{"compound": "amorphous InGaZnO4 with a low mass density of 5.53 g cm⁻³", "system": "O atom (bonded to 1 Ga and 3 Zn at 1.88 to 2.04 Å), quenched structure 8, no defects", "method": "HSE06 on r2SCAN geometries", "remark": "such values missed their lab check; a learned potential made the glass", "quadrupole coupling C_Q of ¹⁷O [MHz]": -2.10}